First-principles data

CsNdTe2 [R-3m, #166] | PBE | density 5.21 g/cm³ | energy above competing phases -76 meV/atom
Ta2O3Cl4 [C2/m, #12] | r²SCAN+rVV10 | density 4.86 g/cm³ | energy above competing phases 23 meV/atom | cohesive energy 5.72 eV/atom
MnVO3 [I41/amd] | r²SCAN+U | density 3.45 g/cm³
Nb7Fe3B8 [P6/mmm] | PBE | density 7.56 g/cm³ | energy above competing phases 9 meV/atom | cohesive energy 6.99 eV/atom | states at Fermi level 0.34 per eV per atom
Lu2Pt2Pb [P4/mbm] | PBE | density 14.35 g/cm³ | energy above competing phases 18 meV/atom | cohesive energy 5.47 eV/atom | states at Fermi level 0.45 per eV per atom
Na2CoO3 [Cm, #8] | r2SCAN | density 4.22 g/cm³ | energy above competing phases 29 meV/atom | cohesive energy 4.01 eV/atom | states at Fermi level 0.09 per eV per atom
Ru2SiP [P2_1, #4], NM calculation | r2SCAN | density 7.96 g/cm³ | cohesive energy 5.67 eV/atom | states at Fermi level 0.792 per eV per atom
LaPdSn2 [Cmcm, #63] | r2SCAN | density 7.90 g/cm³ | cohesive energy 4.49 eV/atom | states at Fermi level 0.42 per eV per atom
Rb3Mn3O2F8 [Amm2, #38] | r²SCAN+U | density 4.30 g/cm³ | energy above competing phases 101 meV/atom
V2NiB6 [P6/mmm, #191] | r2SCAN | density 5.34 g/cm³ | energy above competing phases 153 meV/atom | cohesive energy 6.10 eV/atom | states at Fermi level 0.47 per eV per atom
AgMgVO4 [R-3] | r2SCAN | density 4.26 g/cm³ | cohesive energy 5.15 eV/atom
CdScCrO4 [P-4m2, #115] | r2SCAN | density 5.33 g/cm³ | cohesive energy 5.46 eV/atom
C3H3O2Br [Cmc2_1, #36] | r²SCAN+D4 | density 2.34 g/cm³ | energy above competing phases 289 meV/atom
cubic Zr2C [Fd-3m, #227] | rev-vdW-DF2 | density 6.27 g/cm³ | energy above competing phases 1 meV/atom | states at Fermi level 0.28 per eV per atom
monoclinic AgSbS2 [C2/c, #15] | PBE | density 4.93 g/cm³ | energy above competing phases -8 meV/atom | cohesive energy 3.04 eV/atom; vs experiment: density 5.2 g/cm³ (miargyrite)
LiBa2AlSn2 [P-4m2] | PBE | density 4.81 g/cm³ | cohesive energy 3.08 eV/atom | states at Fermi level 0.13 per eV per atom
Li3Cr4O8 [R-3m, #166] | r²SCAN+U | density 4.24 g/cm³ | energy above competing phases 40 meV/atom
Sr3La2Mn2O9 [I4mm] | r²SCAN+U | density 5.76 g/cm³ | energy above competing phases 37 meV/atom | states at Fermi level 0.06 per eV per atom
Rb2HfF6 [P-3m1, #164] | r2SCAN | density 4.99 g/cm³ | energy above competing phases -20 meV/atom | cohesive energy 5.16 eV/atom
PbO2 [P-3m1, #164] | r²SCAN+rVV10 | density 9.25 g/cm³ | cohesive energy 3.81 eV/atom; vs experiment: PbO2 (P42/mnm): cohesive energy 3.354 eV per atom (standard enthalpy of atomisation at 298 K); PbO2 (plattnerite, rutile type, P42/mnm): density 9.56 g/cm³
TaNiB [Cmcm, #63] | PBE | density 12.38 g/cm³ | energy above competing phases -12 meV/atom | cohesive energy 7.01 eV/atom | states at Fermi level 0.37 per eV per atom
Ti2RuOs3Ge2 [Pn-3m, #224] | r2SCAN | density 13.53 g/cm³ | energy above competing phases 0 meV/atom | cohesive energy 6.49 eV/atom | states at Fermi level 0.01 per eV per atom
Na2CuBe3P3 [Cmcm, #63] | r²SCAN+rVV10 | density 2.60 g/cm³ | cohesive energy 3.60 eV/atom
MnSbF8 [P2_1, #4] | r²SCAN+U+rVV10 | density 3.73 g/cm³ | energy above competing phases 34 meV/atom
KSrI3 [Cmcm, #63] | r²SCAN+rVV10 | density 3.95 g/cm³ | energy above competing phases 4 meV/atom | cohesive energy 3.30 eV/atom
wurtzite LiI | r²SCAN+rVV10 | density 3.46 g/cm³ | energy above competing phases -937 meV/atom | cohesive energy 2.90 eV/atom; vs experiment: LiI (Fm-3m): cohesive energy 544 kJ/mol, or 2.82 eV per atom (sum over several changes of state); LiI (cubic, Fm-3m): density 4.08 g/cm³
Cr6Re5C7 [P-6m2, #187] | r2SCAN | density 12.39 g/cm³ | energy above competing phases 92 meV/atom | cohesive energy 6.16 eV/atom | states at Fermi level 0.36 per eV per atom
PrSn3 [Pm-3m, #221] | PBE | density 7.45 g/cm³ | energy above competing phases 0 meV/atom | states at Fermi level 0.66 per eV per atom
Cs3AlO3 [P21/c] | r2SCAN | density 4.86 g/cm³ | energy above competing phases -6 meV/atom | cohesive energy 4.11 eV/atom
MoBrF2 [Immm, #71] | r²SCAN+rVV10 | density 4.39 g/cm³ | cohesive energy 4.22 eV/atom
Nb3Cu2Ga4 [R-3m, #166], NM calculation | r2SCAN | density 8.59 g/cm³ | cohesive energy 4.57 eV/atom | states at Fermi level 0.313 per eV per atom
K4V7O16 [Cm, #8] | r²SCAN+U | density 2.57 g/cm³ | energy above competing phases 84 meV/atom